We ran LAK on r²SCAN geometries on an In atom (bonded to 5 O; to 6 O without the defect; 2.37 Å from the defect) at an O vacancy (charge +2; the missing O was bonded to 2 In, 1 Ga and 1 Zn; nearest metals Zn at 1.9 Å, Ga at 2.0 Å, In at 2.4 Å, In at 2.6 Å and Ga at 3.3 Å) in a-In–Ga–Zn–O with cation ratio In:Ga:Zn = 2:1:2 (remark: such values missed their lab check, which had only other elements; a learned potential made the glass) and found that its ¹¹⁵In quadrupolar coupling constant C_Q is 305 MHz.
We ran optB88-vdW//r²SCAN+rVV10 on the reaction C3H9Si* + H2O → C3H10OSi + H* at a full inhibitor layer of chlorotrimethylsilane (bound by SiMe3Cl + H* → SiC3H9* + HCl; 2.5 per nm²) on a-HfO2 with a surface OH coverage of 6.7 per nm² (1.19 nm² of surface per supercell) (remark: r2SCAN+rVV10 missed its lab check on layers' densities and losses; one patch of a glass that a learned potential made) and found that its barrier height measured from the adsorbed state is 2.12 eV, its transition-state energy referenced to the reactants at infinite separation is 1.17 eV, its ΔE, separated reactants → adsorbed products is -0.35 eV, its E(separated products) − E(separated reactants) is 0.55 eV and its energy of desorption of the volatile product is 0.90 eV.
We ran r²SCAN+rVV10 on the etch step HF(g) → F (on 3 Co) + H (on 3 Co) (HF breaking its H-F bond) on Co (0001) surface, no adsorbates (periodic surface cell, 0.84 nm² in area) (remark: not checked against measurements) and found that its barrier height measured from the adsorbed state is 0.52 eV, its energy of the TS referenced to the separated reactants is 0.27 eV, its E_b,rev is 1.59 eV and its overall activation barrier (maximum energy increase from any state to a subsequent one) is 0.52 eV.
When an In atom (bonded to 4 O; to 5 O without the defect; 2.57 Å from the defect) at an O vacancy (charge +2; the missing O was bonded to 3 In and 1 Ga; nearest metals In at 1.7 Å, Ga at 2.5 Å, In at 2.5 Å, In at 2.6 Å and Zn at 3.0 Å) in amorphous InGaZnO4 of low density (5.53 g/cm³) is calculated with r²SCAN (remark: such values missed their lab check, which had only other elements; a learned potential made the glass; includes a lasting rearrangement of the glass), the ¹¹⁵In quadrupolar coupling constant C_Q is 228 MHz and the EFG asymmetry parameter η is 0.23.
When substitutional Cu on the Ga site in zinc-blende gallium phosphide (q = -2, defect density 1×10²⁰ cm⁻³, without phonon-carrier scattering) is calculated with HSE06 (partly with r²SCAN force constants) + T-matrix and Boltzmann transport (remark: the same calculation in r2SCAN missed its lab check on dopants that give free carriers; the defect's scattering is probably a little low; the change in the bonds probably reaches beyond the atoms calculated), the relative lowering of the 300 K lattice thermal conductivity is 28 % and the increase in thermal resistivity at 300 K is 3.3 m K/kW.
When L12 YPt3 [Pm-3m] is calculated with RPBE, the lattice parameter a is 4.153 angstrom. As measured, it has a = 4.075 Å (ordered Cu3Au type).
We ran RPBE//rev-vdW-DF2 on the reaction Rh(CH2CHCH2)2* + O* → Rh(CH2CHCH2)(CH2CHCH)* + OH* on Rh(211) (remark: this method puts whole depositions too far uphill) and found that its ΔE of reaction with adsorbates at infinite separation is -0.24 eV.
When substitutional Ge on the Al site in ruthenium aluminide [No. 221] (rich limits from the elemental reference phases or the onset of spontaneous vacancy formation, neglecting secondary compound phases) is calculated with RPBE on r²SCAN geometries (remark: not checked against measurements), the heat of solution of bulk germanium at the Ru-rich limit is -0.76 eV and the heat of solution of bulk germanium at the Al-rich limit is 0.51 eV.
We ran transition-state theory on ωB97M-V//r²SCAN+rVV10 on Mo(CO)6 adsorbed on a full inhibitor layer of benzenethiol (bound by PhSH + OH* → C6H5S* + H2O; 2.7 per nm²) on a-Al2O3 with a surface OH coverage of 7.2 per nm² (1.11 nm² of surface per supercell) (remark: not checked against measurements; one patch of a glass that a learned potential made; the slab has a lower form; with estimated vibrations) and found that its Arrhenius activation energy for molecular desorption (250 °C) is 0.80 eV, its base-10 logarithm of the rate constant for desorption of the intact molecule in s⁻¹ at 150 °C is 6.9, its base-10 logarithm of the rate constant for desorption of the intact molecule in s⁻¹ at 250 °C is 8.8 and its base-10 logarithm of the rate constant for desorption of the intact molecule in s⁻¹ at 350 °C is 10.0.
We ran LAK on r²SCAN geometries on heavily doped GaAs (F-43m) with 3.7% substitution of As by Si ([Si] = 8.1×10²⁰ cm⁻³) (without spin-orbit coupling, periodic arrangement of neutral dopant atoms, undoped bulk r2SCAN cell dimensions) (remark: not checked against measurements) and found that its cell volume times rms matrix element of the dopant potential between valence states separated by 0.64 Å⁻¹ and lying 0.34 eV from the band edge is 45 eV Å³.
When the N recoil in silicon nitride (β-Si3N4, site on a C_3 axis, CN = 3 (Si), 182-atom cell, T = 0 K, E_recoil = 32.6 eV, initial velocity ≈3° off [11-20], 22° from a PKA→neighbor bond, impact parameter b = 0.2 Å to N at 4.8 Å along the path, one MD run) is calculated with r²SCAN molecular dynamics, the kinetic energy of the primary knock-on atom at 25.7 fs is 2.63 eV, the kinetic energy of the primary knock-on atom at 39.37 fs is 0.26 eV, the kinetic energy of the primary knock-on atom at 58.36 fs is 1.89 eV, the kinetic energy of the primary knock-on atom at 87.66 fs is 0.80 eV, the kinetic energy of the primary knock-on atom at 129.71 fs is 0.18 eV and the kinetic energy of the primary knock-on atom at 195.67 fs is 0.10 eV.
We ran r²SCAN+rVV10//rev-vdW-DF2 on Mo((CH3)3CN)2Cl2 adsorbed on Mo(110) (remark: the same calculation in rev-vdW-DF2 missed its lab check on binding energies; some starts fell apart, so it may be short-lived) and found that its ΔG of adsorption at 200 °C and a pressure of 10 Pa, harmonic adsorbate model is -4.59 eV, its ΔG of adsorption at 300 °C and a pressure of 10 Pa, harmonic adsorbate model is -4.26 eV and its ΔG of adsorption at 400 °C and a pressure of 10 Pa, harmonic adsorbate model is -3.93 eV.
When an O atom (bonded to 2 Hf at 2.06 to 2.18 Å and 1 W at 2.09 Å; 2.0 Å from the defect's centre; 2.1 Å into the orthorhombic Hf0.5Zr0.5O2 from the electrode's outer plane that the polarization points away from) at an O vacancy (3.9 Å into the orthorhombic Hf0.5Zr0.5O2 from the electrode's outer plane that the polarization points away from) in a stack of W(001)/o-Hf0.5Zr0.5O2/W(001) heterostructure with excess O at an areal density of 6.0 nm⁻² is calculated with PBEsol ΔSCF on r²SCAN geometries (remark: atoms' shifts narrowly missed their lab check; one small model of the interface; the stack has a lower, rebuilt form; includes a wider rearrangement of the stack; the shift's zero is unsure by a few tenths of an eV), the core-level O 1s binding-energy shift (relative to the mean line 3 to 5.5 Å from the metal in the orthorhombic Hf0.5Zr0.5O2 without the defect) is -0.59 eV, the initial-state part of the O 1s shift (relative to the mean line 3 to 5.5 Å from the metal in the orthorhombic Hf0.5Zr0.5O2 without the defect) is -0.22 eV and the final-state (screening) part of the O 1s shift (relative to the mean line 3 to 5.5 Å from the metal in the orthorhombic Hf0.5Zr0.5O2 without the defect) is -0.37 eV.
We ran r²SCAN + defect scattering theory on substitutional Ti on the Ru site in ruthenium monosilicide [No. 221] (remark: not checked against measurements; it's magnetic in only some functionals) and found that its dρ_0/dc (c → 0) is 10.6 μΩ cm per at.%.
When the reaction Si-N + HF → Si-F + H-N of one molecule with one Si-N bond in a-SiCN:H with 39 at.% H (modeled as Si36N22C28H54) (single representative site, d(Si–N) = 1.77 Å, attacked Si coordination: 1 N + 3 C, leaving N coordination: 3 Si, ∠Si–N–Si = 113° and 119° to the breaking bond) is calculated with PBE0-D3(BJ) on r²SCAN+rVV10 geometries (remark: barely checked against measurements; the glass is a bond-switching model; probably about 0.2 eV too low, to judge by coupled cluster on molecules; the highest of 2 saddles), the TS energy (relative to the isolated molecule and bare glass) is 1.00 eV and the E_a (from the molecule's lowest state next to the bond) is 1.51 eV.
When LaPtSi2 [No. 63] (after r2SCAN structural relaxation, unit cell with c < a < b) is calculated with PBEsol + Boltzmann transport with a constant mean free path (remark: the same calculation in r2SCAN missed its lab check; so anisotropic that a polycrystal's value can lie far from the mean), the ordinary low-field Hall coefficient R_H for B ∥ a at 295 K (negative for electrons) is 4.43 ×10⁻¹⁰ m³/C, the ordinary R_H (B ∥ b, B → 0, 295 K) is 2.42 ×10⁻¹⁰ m³/C, the ordinary weak-field Hall coefficient at 295 K with the field along the c axis (negative for electron-like carriers) is 4.70 ×10⁻¹⁰ m³/C and the ordinary Hall coefficient R_0 in the weak-field limit at 295 K, averaged over directions (negative for electron-like carriers) is 3.85 ×10⁻¹⁰ m³/C.